Formula; Space group; Case; Theory; Remark; Result
a-Si₂N₂O with NH₂, OH and NH surface densities of 1.7, 3.4 and 3.4 nm⁻²; -; reaction N-H* + Si2H6 → N-SiH2(SiH3)* + H2, supercell area 1.18 nm², p_gas = 10 Pa; transition-state theory on ωB97M-V//r2SCAN+rVV10; "r2SCAN+rVV10 missed its lab check on sticking probabilities; its edge-sharing tetrahedra may be unusually reactive; one patch of a glass that a learned potential made; the slab has a lower form; with estimated vibrations"; "log10 of the site-normalized net reaction rate in s⁻¹ at 150 °C, with competing channels neglected -14.3; log10 of the site-normalized net reaction rate in s⁻¹ at 250 °C, with competing channels neglected -11.7; log10 of the site-normalized net reaction rate in s⁻¹ at 350 °C, with competing channels neglected -9.9; log10 of the site-normalized net reaction rate in s⁻¹ at 450 °C, with competing channels neglected -8.5"
(0001) surface of ruthenium with all fcc hollow sites occupied by hydrogen atoms; -; (cyclopentadienyl)tris(dimethylamido)hafnium adsorbed, supercell area of 1.01 nm²; r2SCAN+rVV10; a lower, reacted state exists; "closest approach of the molecule's H to any surface Ru atom 2.90 angstrom; net charge of the adsorbed molecule by Bader charge analysis 0.10 e"
the reaction Rh(cyclo[CCHCHCHCH])* → Rh* + cyclo[CCHCHCHCH]* on Rh(211); -; -; harmonic transition-state theory on RPBE//rev-vdW-DF2; -; "200 °C forward rate constant, log10(k/s⁻¹) 3.7; 300 °C forward rate constant, log10(k/s⁻¹) 5.4; 400 °C forward rate constant, log10(k/s⁻¹) 6.5; log10 of the site-normalized backward rate constant in s⁻¹ at unit coverages, 300 °C 7.9"
Ca-substituted perovskite SrTiO₃ (4 Ca on Sr sites per 8 formula units); -; one quasi-random cell, (110) film clamped to the lattice of SrRuO3, space group P1, pseudocubic axes a ≤ b; r2SCAN+rVV10; "not checked against measurements; the perovskite cell's tilts and polarity may come from its cation order; functionals give different space groups; for one orientation of the dopants; the cell is polar, so this may be a frozen ferroelectric's response; omits the quantum motion that keeps real SrTiO3 non-polar; includes local shifts around the defects"; ionic dipole moment per unit volume from formal charges 28.0 μC/cm2
slab model of the monoclinic ZrO₂ (100) surface (P21/c, free-standing, 2 cation layers); -; bare surfaces; r2SCAN+rVV10; not checked against measurements; "mean surface M–(μ_2-O) bond distance 1.96 angstrom; average Bader charge of surface O_2c -1.20 e; mean surface M–(μ_4-O) bond distance 2.22 angstrom; average Bader charge of surface O_4c -1.37 e"
gaseous bis(1-dimethylamino-2-propoxo)nickel (Ni(dmap)2); -; "C atom (bonded to 3 H and N; one of 4 alike), isolated molecule"; r2SCAN+rVV10; -; "shortest C–H bond 1.09 angstrom; length of the longest carbon–hydrogen bond 1.10 angstrom; C–N bond length 1.47 angstrom"
gas-phase ion-pair formation e⁻ + WOCl4(NHMe2) → WOCl4⁻ + HNMe2⁺ + e⁻; -; -; PBE0-D3(BJ)//ωB97X-D3(BJ); not checked against measurements; thermodynamic energy threshold E_thr at 0 K 5.50 eV
α-Al2O3; R-3c; C on Al's site next to interstitial H, charge +1, spin 1/2, about C1 symmetry, nucleus: O with 1 C at 1.38 Å and 3 Al at 1.97 to 2.17 Å, 1.38 Å from the atom with the most spin; HSE06; this charge is never the stable one; "¹⁷O A-tensor eigenvalue of smallest magnitude 0.22 MHz; ¹⁷O A-tensor eigenvalue of intermediate magnitude -2.35 MHz; largest-magnitude principal value of the ¹⁷O hyperfine tensor -44.1 MHz; core-polarization contribution to the ¹⁷O isotropic hyperfine coupling constant 8.89 MHz"
CN adsorbed on Mo(321); -; A = 1.11 nm²; rev-vdW-DF2; "the surface itself rearranges; a forced packing, past saturation"; "WF at 11.7 per nm² 7.00 eV; layer-averaged Bader charge of the adsorbates at a surface density of 11.7 nm⁻² -1.01 e; WF at 12.6 per nm² 7.67 eV; layer-averaged Bader charge of the adsorbates at a surface density of 12.6 nm⁻² -0.95 e"
monoclinic HfO2; P21/c; F on O's site next to interstitial H, charge 0, on the O site with 3 Hf at 2.04 to 2.14 Å, atom: Hf with 1 H at 2.00 Å, 6 O at 2.08 to 2.24 Å and 1 F at 2.19 Å, 2.0 Å from the defect; PBEsol ΔSCF on r2SCAN geometries; "such values missed their lab check, which had only other elements; the frozen core may make Hf's shifts 10 to 20% too large"; Hf 4f binding energy shift with respect to the pristine bulk 0.00 eV
aqueous cleavage of the B-N bond of B(OH)2-NHB(NH2)2 (a cluster model of boron nitride) by H3PO4; -; 3 additional explicit water molecules, 1 M etchant, associative mechanism; ωB97M-V/SMD//B3LYP-D4; "this method missed its lab check; the change with temperature is unreliable"; "largest free energy barrier at 80 °C measured from the reactants or any preceding minimum 49.2 kJ mol⁻¹; log10 of the pseudo-first-order Eyring rate constant per bond in s⁻¹ at 80 °C and 1 mol/L etchant 5.6; largest free energy barrier at 160 °C measured from the reactants or any preceding minimum 67.0 kJ mol⁻¹; log10 of the pseudo-first-order Eyring rate constant per bond in s⁻¹ at 160 °C and 1 mol/L etchant 4.9"
Al₈Mo₃; C2/m; N interstitial, cell_angle_beta 101; r2SCAN + defect scattering theory; "not checked against measurements; only the initial slope, as a whole at.% may add far less; may not be converged with the cell's size"; "orientationally averaged specific residual resistivity (dilute limit) 6180 μΩ cm per at.%; specific residual resistivity along the a axis (dilute limit) 4430 μΩ cm per at.%; Δρ0,b/c in the dilute limit 10200 μΩ cm per at.%; c-axis residual resistivity per atomic percent in the dilute limit 4280 μΩ cm per at.%"
Pca2_1 Hf₀.₅Zr₀.₅O₂:(Y,Ge) with 6.25% Y and 3.12% Ge on the cation sublattice and 1.56% charge-compensating V_O on the O sublattice; -; zero stress, one Zr₁₅Hf₁₄Y₂GeO₆₃ SQS supercell, best unconstrained minimum-energy path found for switching 32 f.u.; LDA; not checked against measurements; ferroelectric switching barrier 31.5 meV per formula unit
clean Cu₂O(111) surface; -; ordered monolayer of the amine C10H6F17N (R-NH2 → RNH2*, R = 1H,1H,2H,2H-perfluorodecyl); rev-vdW-DF2; "not checked against measurements; a non-stoichiometric surface may be more stable; a small difference, which magnifies errors; at one density or more, includes a rearrangement of the surface"; ΔE per added molecule (2.15 → 3.23 molecules/nm², ΔE < 0 favorable) -2.4 eV
P21/c monoclinic HfO₂ with 12.5% Al and 6.25% Ti cation-site substitution and 3.12% compensating O-site vacancies; -; stress-free, Hf₂₆Al₄Ti₂O₆₂ SQS supercell, one configuration; PBEsol; not checked against measurements; one third of the trace of the optical dielectric tensor 4.86
Y3SnC; Pm-3m; r2SCAN structure; HSE06 + Boltzmann transport with a constant mean free path; not checked against measurements; "orbital MR (B ⊥ I, Bλ = 100 T nm, three-axis average) 0.50 %; orbital MR (B ⊥ I, Bλ = 1000 T nm, three-axis average) 16 %; orbital LMR at B × MFP = 100 T nm (mean of three axes) 0.086 %; orbital LMR at B × MFP = 1000 T nm (mean of three axes) 1.8 %"